PBEsol run on AlAs (I4̄m2), neutral Al self-interstitial, under -1% of biaxial strain in the (001) plane, 32-atom cell, Al-rich finished: ΔEf = 3.25 eV
PBE run on Sn₃Ge₃Si₂ (P3m1), neutral Si self-interstitial, 32-atom cell, from the pure elements finished: ΔEf = 2.29 eV
TPSS run on Be₂Zn₃S₄Se (R3m), neutral S monovacancy (site 4 of 4), 40-atom cell, from the pure elements (remark: doubtful: it includes the strain energy of another functional's geometry) finished: ΔEf = 3.40 eV
MACE-MPA-0 (machine-learned potential) run on LaCoSi (P4/nmm), neutral Co on the Si site, 24-atom cell, from the pure elements finished: ΔEf = 2.47 eV
PBEsol run on CsNiCl₃ (P6₃/mmc), neutral Cl monovacancy, 30-atom cell, from the pure elements finished: ΔEf = 1.86 eV
MACE-MPA-0 (machine-learned potential) run on Mg₂Zn₃S₅ (Cm), neutral S monovacancy (site 1 of 5), 30-atom cell, from the pure elements finished: ΔEf = 3.90 eV
PBEsol run on WTi₃O₈ (Cmmm), neutral Ti monovacancy (site 1 of 2), 24-atom cell, from the pure elements finished: ΔEf = 4.13 eV
PET-OMat-S (machine-learned potential) run on Zn2SSe (C222), neutral Zn vacancy, under +0.75% of biaxial strain in the (110) plane ({100} on the underlying cubic axes), 32-atom cell, from the pure elements finished: ΔEf = 3.52 eV
rSCAN run on TiTaAl6 (Cmmm), neutral Ti vacancy, 32-atom cell, from the pure elements (remark: doubtful: it includes the strain energy of another functional's geometry) finished: ΔEf = 2.37 eV
rev-vdW-DF2 run on InGaTe2 (P-6m2), neutral In vacancy, 32-atom cell, from the pure elements (remark: doubtful: it includes the strain energy of another functional's geometry) finished: ΔEf = 1.50 eV
r2SCAN run on Ru2Cl3Br3 (Pm), neutral Cl vacancy (site 4 of 6), 32-atom cell, from the pure elements (remark: doubtful: it includes the strain energy of another functional's geometry) finished: ΔEf = 2.44 eV
r²SCAN+D3(BJ)-ATM run on HfZrTi₄N₆ (P1̄), neutral N monovacancy (next to 6 Ti), 24-atom cell, from the pure elements (remark: doubtful: it includes the strain energy of another functional's geometry) finished: ΔEf = 3.22 eV
SevenNet-0 (machine-learned potential) run on Tl₄CdOCl₄ (I4/mmm), neutral Tl monovacancy, 30-atom cell, from the pure elements (remark: doubtful: it includes the strain energy of another functional's geometry) finished: ΔEf = 0.67 eV
r²SCAN+D3(BJ) run on wurtzite GaAs, neutral As monovacancy, 36-atom cell, Ga-rich (remark: doubtful: it includes the strain energy of another functional's geometry) finished: ΔEf = 2.89 eV
PBE run on inverse spinel MgGa2O4 (Imma), neutral Ga-on-Mg antisite, 28-atom cell, from the pure elements finished: ΔEf = 3.35 eV
LAK run on BaSn3 (P63/mmc), neutral Ba vacancy, 24-atom cell, Sn-rich (remark: doubtful: it includes the strain energy of another functional's geometry) finished: ΔEf = 0.85 eV